[DFT-r2SCAN] Ag₂HfO₃ (P31m): total magnetic moment per atom = 0.0 μ_B/atom
[HSEsol] Na₄Li₈Sn₃Te₂S₁₀ (C2): total magnetic moment per atom = 0.0 μ_B/atom
[r2SCANh] ZrTiF₆ (Fm3̄m): total magnetic moment per atom = 0.0 μ_B/atom
[DFT-r2SCAN] CeY₂H₆ (Immm): total magnetic moment per atom = 0.0 μ_B/atom
[DFT-r2SCAN] Mg₂GeO₄ (Imma): total magnetic moment per atom = 0.0 μ_B/atom
[DFT-r2SCAN] Bh CoPt (P6̄m2): total magnetic moment per atom = 1.2 μ_B/atom; vs expt.: CoPt (tetragonal, P4/mmm): saturation moment per atom = 1.18 μB (low temperature)
[r2SCAN+D4] 1T-CoTe₂: total magnetic moment per atom = 0.0 μ_B/atom
[r2SCAN+rVV10] Zr₃CO₄ (R3̄m): total magnetic moment per atom = 0.0 μ_B/atom
[DFT-r2SCAN] Gd₂Zn₂O₅ (Pm) (remark: the magnetic order is undecided): total magnetic moment per atom = 0.2 μ_B/atom
[r2SCAN+rVV10] SrNb2O5 (P21): total magnetic moment per atom = 0.0 μ_B/atom
[DFT-r2SCAN] Ti3WN6 (R-3m): total magnetic moment per atom = 0.0 μ_B/atom
[r2SCAN+rVV10] HfSnMoTe6 (P1): total magnetic moment per atom = 0.0 μ_B/atom
[DFT-r2SCAN] Cu₂TiO₅ (P6₃/mmc): total magnetic moment per atom = 0.0 μ_B/atom
[r2SCAN+rVV10] Sc₂Te₂Se (Fddd): total magnetic moment per atom = 0.0 μ_B/atom
[DFT-r2SCAN] CaMoFe (Pmmn) (remark: the magnetic order is undecided): total magnetic moment per atom = 0.0 μ_B/atom
[r2SCAN+rVV10] Sc3BSe6 (C2/m): total magnetic moment per atom = 0.0 μ_B/atom
[DFT-r2SCAN] Hf₂Sn₄Ta₂O₁₃ (P1): total magnetic moment per atom = 0.0 μ_B/atom
[r2SCAN+rVV10] SrAgCuSiSe₄ (I4̄): total magnetic moment per atom = 0.0 μ_B/atom
[r2SCAN+U] ScTi3O6 (C2/m): total magnetic moment per atom = 0.1 μ_B/atom
[DFT-r2SCAN] V₂GaSn (I4/mmm): total magnetic moment per atom = 0.0 μ_B/atom
[DFT-r2SCAN] Ba₃Zn₂O₅ (Cmcm): total magnetic moment per atom = 0.0 μ_B/atom
[r2SCAN+U] RhVOF₄ (P2₁/c) (remark: the magnetic order is undecided): total magnetic moment per atom = 0.3 μ_B/atom
[r2SCAN+rVV10] Y₂FeS₄ (R3̄m) (remark: the magnetic order is undecided): total magnetic moment per atom = 0.6 μ_B/atom
[r2SCAN+U] RuWO₄ (P4̄2₁m): total magnetic moment per atom = 0.0 μ_B/atom
[r2SCAN+U] LiFe(SO4)F (P1) (remark: the magnetic order is undecided): total magnetic moment per atom = 0.1 μ_B/atom
[r2SCAN+rVV10] GeS₃ (I2₁2₁2₁): total magnetic moment per atom = 0.0 μ_B/atom
[r2SCAN+rVV10] RuO₃ (P2₁): total magnetic moment per atom = 0.0 μ_B/atom
[r2SCAN+rVV10] NaCo₂InIr₂S₈ (P1̄): total magnetic moment per atom = 0.0 μ_B/atom
[r2SCAN+U] Cu₄SiO₆ (I4̄2d): total magnetic moment per atom = 0.0 μ_B/atom
[r2SCANh] Ga₂Te₃ (Cc): total magnetic moment per atom = 0.0 μ_B/atom
[r2SCAN+rVV10] YBiCo₂Se₅ (Cm): total magnetic moment per atom = 0.0 μ_B/atom
[DFT-r2SCAN] Ba₃HfO₅ (C2): total magnetic moment per atom = 0.0 μ_B/atom